Task: estimate the r2SCAN result for the (10-11) surface of BaAg2S2 (P-3m1) (ending in Ag over S).
Answer: outer atoms move out from slab middle (Ag) -0.80 Å

Task: estimate the r2SCAN result for an Ir2Al9(1 1 1) slab (P2_1/c) (top layer Al, then Al and 2 Al).
Answer: outer atoms move out from slab middle (Al) -0.07 Å

Task: estimate the r2SCAN result for a Na2S2O6·2H2O(0 0 1) slab (Pnma) (top layer 2 H, then O).
Answer: outer atoms move out from slab middle (H) 0.17 Å

Q: What does r2SCAN give for a EuBi2O4Br(1 0 2) slab (P4/mmm) (top layer O, then O and Bi)?
A: The outer atoms move out from slab middle (O) is -0.27 Å.